Simulation summary

* alpha-AgF2 in Pbca, (100) surface, ending in half a plane of F over half a plane of Ag, F, half a plane of F and Ag, from the bulk band edges: HSE06 E$_{vac}$ − E$_{VBM}$ 8.53 eV
* monoclinic Zn$_{2}$O(SO$_{4}$) in C2/m, (20-1)-oriented surface, top layer O, then 2 Zn, from the bulk band edges: r²SCAN E$_{vac}$ − E$_{VBM}$ 8.03 eV
* monoclinic CoC$_{2}$O$_{4}$·2H$_{2}$O, (20-1)-oriented surface, top layer CoC$_{2}$O$_{4}$, then 2 H, from the bulk band edges: HSE06 E$_{vac}$ − E$_{VBM}$ 6.48 eV
* monoclinic SrPO$_{3}$F in P2$_{1}$/c, (102)-oriented surface, top layer F (out of SrPO$_{2}$F), then SrPO$_{2}$ (out of SrPO$_{2}$F) and O, from the bulk band edges: r²SCAN E$_{vac}$ − E$_{VBM}$ 7.26 eV
* orthorhombic KCuAlF$_{6}$ in Pnma, (101)-oriented surface, top layer F, then Cu and K, from the bulk band edges: HSE06 E$_{vac}$ − E$_{VBM}$ 8.30 eV
* SrFe2(P2O7)2 in P-1, (112) surface, ending in O over half a plane of O and O, from the bulk band edges: r²SCAN+U E$_{vac}$ − E$_{VBM}$ 8.90 eV
* orthorhombic NiGa$_{2}$O$_{4}$ in Imma, (001)-oriented surface, top layer half a layer of Ga$_{2}$O$_{4}$, then Ga, from the bulk band edges: r²SCAN+U E$_{vac}$ − E$_{VBM}$ 8.25 eV
* Al2AsP in P-4m2, (100) surface, ending in AlAs over AlP, from the bulk band edges: HSE06 E$_{vac}$ − E$_{VBM}$ 5.99 eV
* Cs(NH3)OH in P21/c, (011) surface, ending in H over 2 H (out of 3 H), H (out of 3 H) and NO, from the bulk band edges: HSE06 E$_{vac}$ − E$_{VBM}$ 5.31 eV
* tetragonal Cu$_{4}$CdZnSn$_{2}$S$_{8}$ in P-42m, (110)-oriented surface, top layer half a layer of Cu$_{4}$S$_{4}$, then CdZnSn$_{2}$S$_{4}$, from the bulk band edges: r²SCAN E$_{vac}$ − E$_{VBM}$ 5.40 eV
* SrAl12O19 in P63/mmc, (10-12) surface, ending in half a plane of Al over AlO, from the bulk band edges: HSE06 E$_{vac}$ − E$_{VBM}$ 7.01 eV
* monoclinic Ag$_{2}$NiCr$_{2}$S$_{6}$ in C2/m, (11-1)-oriented surface, top layer S, then AgCr, from the bulk band edges: r²SCAN E$_{vac}$ − E$_{VBM}$ 6.26 eV
* cubic NH$_{4}$BPO$_{4}$F in P2$_{1}$3, (110)-oriented surface, top layer H, then H, half a layer of N$_{2}$O$_{2}$, 3 H and NH$_{2}$BPO$_{2}$F, from the bulk band edges: r²SCAN E$_{vac}$ − E$_{VBM}$ 7.91 eV
* spinel MgSc2Se4 in Fd-3m, (110) surface, ending in half a plane of Se over half a plane of Sc, half a plane of Se and MgScSe2, from the bulk band edges: r²SCAN E$_{vac}$ − E$_{VBM}$ 6.16 eV
* monoclinic Ga$_{2}$AlAsSe$_{3}$ in Cm, (010)-oriented surface, top layer Ga$_{2}$AlAsSe$_{3}$, then Ga$_{2}$AlAsSe$_{3}$, from the bulk band edges: r²SCAN+rVV10 E$_{vac}$ − E$_{VBM}$ 5.32 eV
* rhombohedral SrZrN$_{2}$ in R-3m, (10-11)-oriented surface, top layer half a layer of Sr, then N, from the bulk band edges: HSE06 E$_{vac}$ − E$_{VBM}$ 2.60 eV
* SrCa3Te4 in Cmmm, (010) surface, ending in Ca2Te2 over SrCaTe2, from the bulk band edges: r²SCAN+rVV10 E$_{vac}$ − E$_{VBM}$ 4.88 eV
* orthorhombic K$_{2}$CuNbS$_{4}$ in Fddd, (001)-oriented surface, top layer K, then 2 S, from the bulk band edges: r²SCAN+rVV10 E$_{vac}$ − E$_{VBM}$ 4.85 eV
* Ba3CaSb2O9 in C2/c, (100) surface, ending in 2 O over O, from the bulk band edges: HSE06 E$_{vac}$ − E$_{VBM}$ 7.21 eV
* orthorhombic Rb$_{3}$AsO$_{4}$ in Pnma, (100)-oriented surface, top layer O, then 2 Rb, from the bulk band edges: r²SCAN E$_{vac}$ − E$_{VBM}$ 5.56 eV
* orthorhombic ZrS$_{3}$ in Cmcm, (170)-oriented surface, top layer S, then S, S, Zr, S and Zr, from the bulk band edges: HSE06 E$_{vac}$ − E$_{VBM}$ 6.41 eV
* monoclinic VB$_{2}$O$_{4}$ in C2/c, (010)-oriented surface, top layer VO$_{2}$, then 2 B, from the bulk band edges: HSE06 E$_{vac}$ − E$_{VBM}$ 5.24 eV
* orthorhombic MnHfSb$_{2}$O$_{8}$ in Cmmm, (010)-oriented surface, top layer 2 O, then MnHfSb$_{2}$O$_{4}$, from the bulk band edges: r²SCAN+U E$_{vac}$ − E$_{VBM}$ 6.44 eV
* hexagonal RbCd(CO$_{3}$)F in P-6m2, (0001)-oriented surface, top layer half a layer of RbF, then CdCO$_{3}$, from the bulk band edges: r²SCAN E$_{vac}$ − E$_{VBM}$ 4.94 eV
* MgZn7Se8 in F-43m, (110) surface, ending in MgZn3Se4 over Zn4Se4, from the bulk band edges: HSE06 E$_{vac}$ − E$_{VBM}$ 6.31 eV
* orthorhombic Mn(OH)Cl in Pnma, (100)-oriented surface, top layer Cl (out of OHCl), then Mn, OH (out of OHCl), OHCl, Mn, Mn, OHCl and OHCl, from the bulk band edges: r²SCAN+U+rVV10 E$_{vac}$ − E$_{VBM}$ 7.32 eV
* monoclinic ordered Mg$_{0.5}$Cd$_{0.5}$Te in Pm, (101)-oriented surface, top layer CdTe (out of MgCdTe$_{2}$), then MgCdTe$_{2}$, from the bulk band edges: HSE06 E$_{vac}$ − E$_{VBM}$ 5.28 eV
* SrCaTi2O6 in Pmc21, (210) surface, ending in O over O, O and SrCaTi2, from the bulk band edges: HSE06 E$_{vac}$ − E$_{VBM}$ 7.58 eV
* monoclinic Cu$_{2}$ZrTe$_{2}$S in C2/m, (40-1)-oriented surface, top layer Te, then half a layer of Cu and Te, from the bulk band edges: HSE06 E$_{vac}$ − E$_{VBM}$ 4.84 eV
* FeIn(BO3)2 in R-3, (01-12) surface, ending in half a plane of B2O2 over 2 O, from the bulk band edges: HSE06 E$_{vac}$ − E$_{VBM}$ 8.71 eV
* trigonal BiScTeO$_{6}$ in P-31c, (0001)-oriented surface, top layer half a layer of Bi, then 3 O, from the bulk band edges: r²SCAN E$_{vac}$ − E$_{VBM}$ 5.56 eV
* monoclinic AgAlTeS in Cc, (110)-oriented surface, top layer S, then Al, from the bulk band edges: HSE06 E$_{vac}$ − E$_{VBM}$ 6.17 eV